DFT results

tetragonal Pd$_{2}$AgCu$_{3}$ (space group I4/mmm) / HSE06 / average DOS within approximately ±0.4 eV of the Fermi level: 0.179 states/eV per atom
monoclinic PtPdSe$_{3}$S (space group Cm) / LDA / average DOS within approximately ±0.4 eV of the Fermi level: 0.221 states/eV per atom
hexagonal AuAg$_{2}$Sn$_{3}$ (space group P6$_{3}$/mmc), on the lattice of AuCu2Sn3 / MS1 / average DOS within approximately ±0.4 eV of the Fermi level: 0.300 states/eV per atom
tetragonal Ba$_{4}$Hf$_{3}$TiO$_{11}$ (space group P4mm) / r²SCAN / average DOS within approximately ±0.4 eV of the Fermi level: 0.236 states/eV per atom
Pd2CuSn (space group Pmma) / PBEsol / average DOS within approximately ±0.4 eV of the Fermi level: 0.443 states/eV per atom
ZrIrSi (space group Pnma) / WC / average DOS within approximately ±0.4 eV of the Fermi level: 0.536 states/eV per atom
TaIrGe (space group P-43m) / PBEsol+SOC / average DOS within approximately ±0.4 eV of the Fermi level: 0.461 states/eV per atom
Zr2SnTiTe8 (space group C2/m), +3% biaxial strain in the (001) plane, other dimensions held / rev-vdW-DF2 / average DOS within approximately ±0.4 eV of the Fermi level: 0.493 states/eV per atom / average in-plane stress (tensile positive): 2.112 GPa
tetragonal UNi$_{2}$Ge$_{2}$ (space group I4/mmm) / LDA / average DOS within approximately ±0.4 eV of the Fermi level: 1.719 states/eV per atom / highest spin moment of any atom: 1.702 μ_B
monoclinic FeCo$_{6}$Pt$_{7}$ (space group C2/m), +3% biaxial strain in the (001) plane / LDA / average DOS within approximately ±0.4 eV of the Fermi level: 1.233 states/eV per atom / spin polarisation of the electronic states near the Fermi level: -49.17 % / highest spin moment of any atom: 2.877 μ_B
Hf8FeCoZn2 (space group I4/mmm) / LDA / average DOS within approximately ±0.4 eV of the Fermi level: 0.789 states/eV per atom / spin polarisation of the electronic states near the Fermi level: -3.82 % / highest spin moment of any atom: 0.566 μ_B
ZrV2WN2 (space group P4mm) / GAM / average DOS within approximately ±0.4 eV of the Fermi level: 0.546 states/eV per atom
tetragonal MnCu$_{2}$Zn (space group P4/mmm), -1.5% biaxial strain in the (001) plane, other dimensions held / HSE06 / average DOS within approximately ±0.4 eV of the Fermi level: 0.276 states/eV per atom / highest spin moment of any atom: 4.116 μ_B
tetragonal Ru$_{4}$AgPt$_{3}$Al$_{8}$ (space group I4/mmm) / WC / average DOS within approximately ±0.4 eV of the Fermi level: 0.313 states/eV per atom
rhombohedral Mg$_{7}$CuO$_{8}$ (space group R-3m) / r²SCAN / average DOS within approximately ±0.4 eV of the Fermi level: 0.162 states/eV per atom / spin polarisation of the electronic states near the Fermi level: -99.97 % / highest spin moment of any atom: 0.645 μ_B
tetragonal Mn$_{3}$Pt (space group P-4m2), +0.8% uniaxial strain along [100] / PBEsol / average DOS within approximately ±0.4 eV of the Fermi level: 1.082 states/eV per atom / highest spin moment of any atom: 2.614 μ_B / strain energy: 0.416 meV per atom / uniaxial normal stress (compression negative): 1.367 GPa; vs observed: unstrained Mn3Pt (Cu3Au type, Pm-3m): ordered moment 3 μB (for Mn, 77 K, atomically ordered)
TaSn2Pt2S10 (space group C2/m), on the lattice of TaSn2Pt2Se10 / SCAN+rVV10 / average DOS within approximately ±0.4 eV of the Fermi level: 0.266 states/eV per atom
trigonal TaNb$_{6}$WC$_{4}$ (space group P3m1), at 4 GPa / r2SCAN+SOC / average DOS within approximately ±0.4 eV of the Fermi level: 0.374 states/eV per atom
MnAg8Cu2 (space group C2/m) / PBEsol / average DOS within approximately ±0.4 eV of the Fermi level: 0.322 states/eV per atom / spin polarisation of the electronic states near the Fermi level: -14.36 % / highest spin moment of any atom: 4.058 μ_B
Si3C2Ge (space group Cm) / r²SCAN / average DOS within approximately ±0.4 eV of the Fermi level: 0.127 states/eV per atom
trigonal Sr$_{3}$RuFe$_{2}$O$_{9}$ (space group P-3m1), +0.5% biaxial strain in the (11-20) plane / PBEsol / average DOS within approximately ±0.4 eV of the Fermi level: 0.393 states/eV per atom / spin polarisation of the electronic states near the Fermi level: 24.78 % / highest spin moment of any atom: 2.796 μ_B / strain energy: 0.485 meV per atom / average in-plane stress (tensile positive): 1.563 GPa
Rh2Pt4In7Sn (space group Pm), +1.6% uniaxial strain along [100], other dimensions held / PBEsol / average DOS within approximately ±0.4 eV of the Fermi level: 0.516 states/eV per atom / strain energy: 1.962 meV per atom / uniaxial normal stress (compression negative): 1.888 GPa
trigonal Ge$_{4}$SSe$_{6}$Te (space group P3m1) / BEEF-vdW / average DOS within approximately ±0.4 eV of the Fermi level: 0.343 states/eV per atom
trigonal NbMo$_{3}$SSe$_{7}$ (space group P3m1), -0.8% biaxial strain in the (0001) plane / HSE06 / average DOS within approximately ±0.4 eV of the Fermi level: 0.177 states/eV per atom